Within r²SCAN, Mg5AgAu3 [P6_3/mcm] is found to have a colour CIELAB (L*) of 93, a colour CIELAB (a*) of 1, a colour CIELAB (b*) of 5 and a colour CIELAB (C*) of 5.